DFT results

Calculations on Os on Ga's site in wurtzite GaN (space group P63mc) (charge +2, spin 1/2, about Cs symmetry, nucleus: Ga with 4 N at 1.91 to 2.06 Å, 3.17 Å from the atom with the most spin, mean of 2 alike) with PBEsol on HSE06 geometries yield a ⁶⁹Ga quadrupole coupling constant of 35.2 MHz and a spin density integrated over the atom's Voronoi cell of 0.013 electrons.